Simulation summary

SCAN+rVV10 run on tetragonal NiNbSrAs2 [I-4m2] finished: electronic DOS in a window of about ±0.2 eV centered on the Fermi energy = 0.720 states/eV per atom
HSEsol+SOC run on SrNiSnN [P4/nmm] (remark: doubtful) finished: electronic DOS in a window of about ±0.2 eV centered on the Fermi energy = 0.198 states/eV per atom